Simulation summary

Task: estimate the transition-state theory on optB88-vdW//r2SCAN+rVV10 result for the reaction O-H* + Ru(EtCp)(dmpd) → O-Ru(dmpd)* + EtCpH (Ru(EtCp)(dmpd) = (2,4-dimethylpentadienyl)(ethylcyclopentadienyl)ruthenium) on amorphous TiO2 with 4.1 OH per nm² (1.46 nm² cell, gas at 10 Pa) (remark: r2SCAN+rVV10 missed its lab check on sticking probabilities; one patch of a glass that a learned potential made).
Answer: log10 of the net rate per site in s⁻¹ at 150 °C, for this reaction in the absence of competing ones -10.2, log10 of the net rate per site in s⁻¹ at 250 °C, for this reaction in the absence of competing ones -5.0, log10 of the net rate per site in s⁻¹ at 350 °C, for this reaction in the absence of competing ones -2.7 and log10 of the net rate per site in s⁻¹ at 450 °C, for this reaction in the absence of competing ones -2.0

Q: What does transition-state theory on optB88-vdW//r2SCAN+rVV10 give for the reaction [C4H9S]* + Ru(tmm)(CO)3 → [C4H9S]Ru(tmm)(CO)2* + CO (Ru(tmm)(CO)3 = tricarbonyl(trimethylenemethane)ruthenium) at a full inhibitor layer of butanethiol (bound by BuSH + F* → C4H9S* + HF; 4.2 per nm²), less one molecule per cell, on amorphous HfO2 with 6.7 F per nm² (1.19 nm² cell, gas at 10 Pa) (remark: not checked against measurements; an unconfirmed saddle; one patch of a glass that a learned potential made; the separated products may be too high; the slab has a lower form; with estimated vibrations)?
A: The log10 of the net rate per site in s⁻¹ at 150 °C, for this reaction in the absence of competing ones is -12.9, the log10 of the net rate per site in s⁻¹ at 250 °C, for this reaction in the absence of competing ones is -10.6 and the log10 of the net rate per site in s⁻¹ at 350 °C, for this reaction in the absence of competing ones is -9.1.

Task: estimate the transition-state theory on r2SCAN+rVV10 result for the reaction O-H* + hexyne → O-(hexyne·H)* (hexyne = 3-hexyne) on disordered RuO2 layer on Ru(0001), with 3.8 OH per nm² (a model of ruthenium's native oxide) (supercell area 1.57 nm², p_gas = 10 Pa) (remark: this method missed its lab check on sticking probabilities; a structure isn't fully relaxed; one patch of a glass that a learned potential made; other bonds change too; the path was followed in a higher electronic state; the product can fall back, so it assumes a further step that takes 1 s; with estimated vibrations).
Answer: log10 of the net rate per site in s⁻¹ at 150 °C, for this reaction in the absence of competing ones -4.2, log10 of the net rate per site in s⁻¹ at 250 °C, for this reaction in the absence of competing ones -2.6, log10 of the net rate per site in s⁻¹ at 350 °C, for this reaction in the absence of competing ones -2.5 and log10 of the net rate per site in s⁻¹ at 450 °C, for this reaction in the absence of competing ones -3.9

Task: estimate the transition-state theory on optB88-vdW//r2SCAN+rVV10 result for the reaction Hf(NMe2)4 → Hf(NMe2)3* + NMe2* (Hf(NMe2)4 = tetrakis(dimethylamido)hafnium) at a full inhibitor layer of pentanenitrile (bound by BuCN → C5H8N* + ½ H2; 2.7 per nm²) on bare W(110) (1.48 nm² cell, gas at 10 Pa) (remark: not checked against measurements; the product can fall back, so it assumes a further step that takes 1 s; with estimated vibrations).
Answer: log10 of the net rate per site in s⁻¹ at 150 °C, for this reaction in the absence of competing ones -22.6, log10 of the net rate per site in s⁻¹ at 250 °C, for this reaction in the absence of competing ones -22.1 and log10 of the net rate per site in s⁻¹ at 350 °C, for this reaction in the absence of competing ones -21.7